Computed values

HSE predicts that Li2CdSiSe2STe (Cm) (remark: doubtful: it includes the strain energy of another functional's geometry) has an alloy formation enthalpy from the Cm parent compounds Li2CdSiSe3Te and Li2CdSiS3Te of -3.308 meV/atom.

r²SCAN gives F_i[0] in infinite-layer CaCuO2 (32-atom cell) a maximum host-atom displacement of 0.360 Å.

GFN1-xTB (tight binding) predicts that V_Se[0] (site 1 of 3) in NbW2S3Se3 (P3m1, No. 156) (36-atom cell) (remark: doubtful: it relaxed to a cell whose proportions differ from the given one's by over 8%) has a DOS near EF (about ±0.4 eV) of 0.367 states/eV per atom.

HSE predicts that As_In[0] (site 1 of 4) in In2Al2AsSb3 (Cm, No. 8) (48-atom cell, from the pure elements) (remark: doubtful: it includes the strain energy of another functional's geometry) has an E_f of 1.47 eV.

GGA-PBEsol gives P_C in SnSi4CGe4 (I-4m2, No. 119) (1 in 5) an energy of substitution of -3.30 eV.

DD-RSH-CAM gives N_O (site 1 of 4) in MgNiP2O7 (C2, No. 5) (1 in 21) (remark: doubtful) a calculated max. energy gap near EF of 4.753 eV.

r²SCAN predicts that As_Se (next to 1 Mo and 2 Re) in a sheet of TaMoReSe6 (1 in 18) (remark: doubtful) has a VBM depth below vacuum of 5.48 eV.

GGA-PBEsol gives the (0 1 0) facet of Co2Pt4CuAl (Cm, No. 8) (4.1 Å film) a DOS near EF (about ±0.2 eV) of 1.337 states/eV per atom, a spin polarization ratio near the Fermi energy of -58.70 % and a largest single-site spin moment (m_max) of 1.993 Bohr magnetons.

r2SCAN+rVV10 predicts that V_Pd[0] (site 1 of 6) in Pd15AuIn4 (P4/mmm, No. 123) (40-atom cell) has a DOS near EF (about ±0.4 eV) of 0.723 states/eV per atom.

r2SCAN+rVV10 predicts that Pd substituting for Ag (next to 12 Ag) in Ag3Cu2 (P4/mmm) (1 in 24) has an energy of substitution of -0.31 eV.

HSE predicts that Sb_Te (site 2 of 3) in SnSiTe3 (P-1, No. 2) (1 in 18) has a calculated energy gap between occupied and unoccupied states of 0.000 eV.

N12 predicts that Hf_Ta[0] in HfTaS2Te2 (P3m1, No. 156) (24-atom cell) has a DOS near EF (about ±0.4 eV) of 0.429 states/eV per atom.

HSE gives the (11-20) surface of CaZnOS (P63mc) (5.6 Å film) an EA of 2.10 eV.

r²SCAN predicts that Hg substituting for In in AgInSSe (I212121) (1 in 8) has a calculated max. energy gap near EF of 0.578 eV and a calculated energy gap between occupied and unoccupied states of 0.000 eV.

r²SCAN gives Ca3STe2 (P63/mmc) a formation energy of -2.01 eV atom⁻¹.

GGA-PBEsol predicts that Ag_Ir (14-fold site) in RuIr2NiAl4 (P4mm, No. 99) (1 in 8) has a DOS near EF (about ±0.4 eV) of 0.320 states/eV per atom.

optB86b-vdW gives Rh2AgSi (P4/mmm, No. 123) a DOS near EF (about ±0.4 eV) of 0.493 states/eV per atom.

GGA-PBEsol gives HfRh6Al5 (Cmmm, No. 65) a DOS near EF (about ±0.4 eV) of 0.383 states/eV per atom.

vdW-DF3-opt1 gives a film with its surfaces parallel to the (11-20) planes of BaAgSi (about 11 Å thick (on the ordered crystal's own axes)) a vacuum work function of 3.38 eV.

r²SCAN predicts that Pd_Cu in Cu3Sn (P63/mmc, No. 194) (1 in 18) has a DOS near EF (about ±0.4 eV) of 0.271 states/eV per atom.

r²SCAN predicts that Cl_Se (next to 3 Cd and 1 Zn) in MgCd2Zn3Se6 (Cm, No. 8) (8.33% Cl) has an a of 15.53 Å, a b lattice parameter of 4.103 Å, a c of 9.929 Å, an average distance from the dopant site to its 4 nearest neighbors of 2.692 Å and a relative change in volume per atom of 0.984 %.

HSE predicts that the (010) surface of VMo4 (C2/m) (4.4 Å film) has a calculated bandgap of 0.00 eV.

PET-OMAD-S (machine-learned potential) gives Pt substituting for Pd in TaPdCu4 (F-43m) (1 in 4) an energy of substitution of -0.53 eV.

HSE06+D3(BJ) predicts that Sb_Cu in orthorhombic CuGeO3 (1 in 8) (remark: not the ground state; doubtful: it includes the strain energy of another functional's geometry) has an energy of substitution of 1.20 eV.